Computed values

| Formula | Symmetry | System | Functional | Remark | Result |
|---|---|---|---|---|---|
| BaSbTe₂F | No. 11 | - | vdW-DF3-opt2 | - | average volume per atom 31 Å³/atom |
| Cs₂InAlTe₄ | No. 5 | Sb substitutional on Te (SbTe) | the study of a defect (r2SCAN+rVV10, along one configuration coordinate) | - | RT width of the acceptor PL band 0.33 eV; total Huang-Rhys (HR) factor of the defect centre 16.9 |
| Mg₄CdO₅ | No. 166 | - | a search for surface states (r2SCAN) | - | calculated combined extension of occupied and unoccupied surface states into the gap 0.39 eV; calculated extension of filled surface states into the gap from the valence band edge 0.00 eV; calculated in-gap extent of unoccupied surface states below the bulk CBM 0.39 eV |
| Ge₄Se₃S | No. 160 | - | r2SCAN+rVV10 | - | shear modulus 26 GPa; Young modulus 64 GPa |
| copper(III) oxide (Cu₂O₃) | No. 167 | - | r2SCAN+U | - | bulk modulus 204 GPa |
| Sr2CoSb2 | I-42d | (100) surface | r2SCAN+rVV10 | - | E_surf 0.7 J m-2 |
| Mg₃In₄Se₉ | No. 5 | - | r2SCAN+rVV10 | - | shear modulus 16 GPa; Young modulus 42 GPa |
| LiAgF4 | I4/mcm | - | r2SCAN+rVV10 | - | density ρ 4.62 g/cc; formation energy with respect to competing phases 28 meV/atom; E_coh per atom 3.26 eV atom⁻¹ |
| orthorhombic nickel diselenide | - | - | r2SCAN+rVV10 | - | shear modulus 51 GPa; Young modulus 127 GPa |
| Sc₈C₃O₅ | No. 213 | - | DFT (r2SCAN) | - | surface energy for the energetically favored orientation and termination 1.34 J m-2 |
| TlTaO4 | P2/c | - | DFT (r2SCAN) | - | E_form -2.2 eV atom⁻¹ |
| neodymium tantalate (NdTaO₄) | No. 14 | - | PBE0 | - | E_form -3.3 eV atom⁻¹ |
| K3AgMg4(AsO4)2(PO4)2·4H2O | P1 | - | DFT (r2SCAN) | - | self-trapped hole level depth 2.73 eV; self-trapping energy EST of a hole 1.34 eV |
| zinc metaborate (ZnB₂O₄) | No. 82 | - | DFT (r2SCAN) | - | ε_elec from r2SCAN 3.16 |
| ZrTaC₂ | No. 166 | - | DFT (r2SCAN) | - | density ρ 10.24 g/cc; formation energy with respect to competing phases 31 meV/atom; E_coh per atom 8.09 eV atom⁻¹; total DOS at the Fermi energy 0.22 per eV per atom |
| CoNiGeAs | No. 31 | - | r2SCAN+rVV10 | - | average volume per atom 13 Å³/atom |
| Tm2RuAl | P4/mmm | (102) surface | DFT (r2SCAN) | - | E_surf 1.5 J m-2 |
| Zr2SiAsS2 | P-4m2 | - | DFT (r2SCAN) | - | E_form -1.3 eV atom⁻¹ |
| TiMnAs | Pnma | - | DFT (r2SCAN) | - | average volume per atom 15 Å³/atom |
| Ba2SrFe2O6 | I4/mmm | interstitial O | r2SCAN+U | may include the filling of a band | binding energy Eb of one inserted O atom 0.15 eV |
| LaBiOS₂ | No. 166 | - | r2SCAN+rVV10 | - | magnetic moment 0.0 μB/atom |
| NaLi₂Sb | No. 225 | (210) facet | r2SCAN+rVV10 | - | E_surf 0.7 J m-2 |
| KNi₂AlO₆ | No. 63 | Co substitutional on Ni (CoNi) | the study of a defect (r2SCAN, against HSE06's band edges) | - | E_f(defect) at EF = (EV + EC)/2 for the most favorable chemical potentials 0.70 eV |
| NaNd2FeO6 | P21/c | - | r2SCAN+U | 4f moments left out | maximum local magnetic moment 2.70 μB; saturation magnetization 0.00 T; energy of the lowest non-ferromagnetic order relative to the ferromagnetic state -1 meV per magnetic atom |